Sc4AsN3 (Cm); r2SCAN; enthalpy of formation -1.65 eV/atom
Zr₂GeSiO₈ (I4̄), +3% (110) biaxial strain, out-of-plane dimension fixed; PBEsol; calculated direct band gap 3.765 eV
TaNbAsP (Pmm2), -1.6% uniaxial strain along [010]; PBEsol (remark: doubtful); average DOS within approximately ±0.2 eV of the Fermi level 0.143 states/eV per atom
Cu4ICl3 (P-43m), -3% biaxial strain in the (111) plane; GFN1-xTB (tight binding) (remark: without LO-TO splitting); ω_max(Γ) 254 cm-1